Computed values

With HSE06, we obtain for a Si(Zr)-Nb(Zr) pair in monoclinic zirconia (P2_1/c) (charge -1, spin 1, about C1 symmetry, nucleus: Zr with 7 O at 2.07 to 2.26 Å, 3.45 Å from the atom with the most spin) (remark: hardly checked against measurements for such a metal; the isotropic part is numerically unsure by about 3 MHz; the isotropic part lacks core polarization) an isotropic hyperfine parameter a for zirconium-91 of -3.75 MHz.

With HSE06, we obtain for the point defect La(Zr) in zircon-type ZrSiO4 (charge 0, spin 1/2, about C1 symmetry, nucleus: Zr with 8 O at 2.05 to 2.31 Å, 2.11 Å from the atom with the most spin) (remark: the defect's images may have set the spin's place; the isotropic part is numerically unsure by about 3 MHz; the isotropic part lacks core polarization) an isotropic hyperfine parameter a for zirconium-91 of 11.3 MHz.

With r²SCAN on HSE06 geometries, we obtain for an Y(Hf)-F(O) pair in HZO (HfZrO4) (Pc) (polar orthorhombic phase, Hf and Zr in alternate (001) planes, charge -1, spin 1/2, on the O site with 1 Hf and 2 Zr at a mean 2.11 Å, about C1 symmetry, nucleus: Zr with 7 O at 2.07 to 2.21 Å, 3.31 Å from the atom with the most spin) (remark: hardly checked against measurements for such a metal; this charge is never the stable one; much of the isotropic part may be the PAW potential's error; the isotropic part is numerically unsure by about 3 MHz; the orbital term is left out, and may be large; the isotropic part lacks core polarization; in a test radical the isotropic part was over 25% off the all-electron value) an isotropic hyperfine parameter a for zirconium-91 of 20.9 MHz.